Calculated properties

Q: What does B3LYP-D4/C-PCM give for the fourth transition state in the aqueous cleavage of the Si-O bond of Si(OH)F2-OSiH3 (a cluster model of SiO2) by HF2⁻ (2 further explicit waters, etchant at 1 mol/L, associative path; at this point: Si-O breaks)?
A: The d(Si–O) for the bond to the leaving group is 2.836 Å and the modulus of the imaginary frequency ω_i is 65 cm⁻¹.

Q: What does HSE06 on r2SCAN geometries give for a Ga atom (bonded to 4 O; 3.96 Å from the defect) at an O vacancy (charge 0; the missing O was bonded to 3 Ga; nearest metals Ga at 1.4 Å, Ga at 1.5 Å, Ga at 2.1 Å, Ga at 3.2 Å and Ga at 3.3 Å) in amorphous Ga-Zn mixed oxide with a molar Ga-to-Zn ratio of 5:1 (remark: such values missed their lab check; a learned potential made the glass)?
A: The gallium-71 quadrupolar coupling C_Q is -9.4 MHz.

Task: estimate the binary-encounter-Bethe (BEB) theory on Hartree-Fock orbitals with an ωB97M-V threshold result for gaseous MoCl4(OMe) (name: tetrachloro(methoxo)molybdenum) (remark: not checked against measurements; its ionization threshold is unsure; Hartree-Fock's electronic state may differ from DFT's).
Answer: total electron-impact ionization cross section at 10 eV 0.0738 Å², total electron-impact ionization cross section at 12 eV 0.279 Å², total electron-impact ionization cross section at 15 eV 2.07 Å², total electron-impact ionization cross section at 20 eV 6.56 Å², total electron-impact ionization cross section at 30 eV 13.0 Å² and total electron-impact ionization cross section at 50 eV 18.5 Å²

Task: estimate the optB86b-vdW on r2SCAN geometries result for vacancy-mediated Ge diffusion in tantalum carbide in #225 (on C's site, paired with a vacancy of C) (remark: not checked against measurements; activation energies built on it missed their lab check).
Answer: 3D migration barrier 3.66 eV and peak energy of the highest impurity–vacancy exchange step, measured from the most strongly bound impurity–vacancy pair 3.66 eV

Task: estimate the r²SCAN result for an O atom (bonded to 2 In and 1 Ga; 3.04 Å from the defect) at an O vacancy (charge 0; the missing O was bonded to 2 In and 1 Zn; nearest metals In at 1.7 Å, In at 1.9 Å, Zn at 2.1 Å, In at 3.4 Å and In at 3.5 Å) in amorphous InGaZnO_x (In/Ga/Zn molar ratio 10/1/1) (remark: not checked against measurements; a learned potential made the glass; it may ionize in a larger cell; with the core hole its sign may differ).
Answer: initial-state oxygen 1s core-electron binding energy minus its mean value in the film without defects -0.35 eV and defect-induced initial-state shift in the O 1s binding energy of the same atom 0.06 eV

Q: What does RPBE + a Boltzmann size-effect model give for Al8Mo3 in #12 (averaged over orientations, single crystal with fully diffuse surfaces) (remark: not checked against measurements; its bulk resistivity comes from a calculation that missed its lab check; it has a gap in HSE06, so may be no metal)?
A: The electrical resistivity at T = 295 K for a square cross-section interconnect line with 5 nm width is 1370 uOhm cm, the electrical resistivity at T = 295 K for a square cross-section interconnect line with 10 nm width is 850 uOhm cm, the electrical resistivity at T = 295 K for a square cross-section interconnect line with 20 nm width is 571 uOhm cm and the electrical resistivity at T = 295 K for a square cross-section interconnect line with 50 nm width is 386 uOhm cm.

Q: What does RPBE give for an O vacancy near the interface of amorphous Al2O3 on amorphous InGa3Zn2O8 (1.9 Å into the amorphous Al2O3 from interface 2, total charge 0, reaction: the O vacancy + H2 → 2 H on its cations) (remark: one path at one site in one model; not checked against measurements)?
A: The energy of the reaction-path end point relative to the neutral site and H2 at infinite separation is 0.54 eV.

Task: estimate the transition-state theory on HSE06-D3(BJ)//r2SCAN+rVV10 result for dicarbonyl(cyclopentadienyl)(ethyl)ruthenium adsorbed on hydroxylated m-ZrO2(-111) surface (4.5 bridging OH/nm²) (1.33 nm² cell, gas at 10 Pa) (remark: not checked against measurements).
Answer: log10 of the fractional coverage of physisorbed or chemisorbed intact molecules in equilibrium with the gas at 250 °C, not counting reactions -5.5

Task: estimate the PBE0-D3(BJ)//ωB97X-D3(BJ) result for the gas-phase electron-impact dissociative ionization e + MoOClI → MoClI⁺ + O + 2e (remark: not checked against measurements).
Answer: thermochemical threshold at 0 K 14.76 eV

Q: What does DD-r2SCAN give for Hf-site Pt (Pt(Hf)) in HZO in #7 (net spin 1 μB at charge -1 and 0 μB at charge -2, in a metastable form at charge -1) (remark: the host also self-traps holes; such values missed their lab check)?
A: The emission linewidth at 0 K for hole capture by the -2 charge state is 0.48 eV.

Q: What does a collision-limit estimate on PBE0-D3(BJ) give for the gas-phase reaction BiMe2(NiPr2) → BiMe2 + NiPr2 (remark: not checked against measurements)?
A: The log10 k_∞ (s⁻¹), upper bound, 200 °C is 1.7, the log10 k_∞ (s⁻¹), upper bound, 300 °C is 4.8 and the log10 k_∞ (s⁻¹), upper bound, 400 °C is 7.0.

Q: What does ωB97M-V//ωB97X-D3(BJ) give for gaseous YCl3(PH3) (name: trichloro(phosphine)yttrium)?
A: The energy of the optimised cation relative to the vertically ionised molecule is -1.34 eV and the energy change on structural relaxation of the anion after vertical electron attachment is -0.69 eV.

Q: What does optB88-vdW//rev-vdW-DF2 give for the elementary step MoO2Br* → MoO2* + Br* on β-Mo2N(001) (Mo/N termination) (remark: this method puts whole depositions too far uphill)?
A: The reaction energy at infinite separation of the adsorbed species is -0.55 eV.

Task: estimate the HSE result for Be-site In (In(Be)) in wurtzite beryllium oxide (charge -1) (remark: from a small supercell, whose images affect the defect strongly).
Answer: smallest eigenvalue of the on-site force-constant matrix of In 17.2 eV/Å², on-site force constant of In along the intermediate principal axis 18.1 eV/Å² and largest eigenvalue of the on-site force-constant matrix of In 18.1 eV/Å²

Q: What does r2SCAN+rVV10 give for wz-GaN:Mg,Sn with 8.33% Mg and 8.33% Sn as percentages of all cation sites (stress-free, one quasi-random Ga40Mg4Sn4N48 cell)?
A: The effective coordination number (ECN) of N is 3.9 and the mean bond distance of N to its bonded neighbours is 1.963 Å.

Q: What does scalar-relativistic LDA give for an isolated neutral K–As atom pair (lowest electronic state found, relative to the separate atoms) (remark: not checked against measurements)?
A: The V(r = 1.8 Å) is 3.588 eV, the V(r = 2 Å) is 1.364 eV, the V(r = 2.2 Å) is 0.209 eV, the V(r = 2.4 Å) is -0.716 eV and the V(r = 2.6 Å) is -1.213 eV.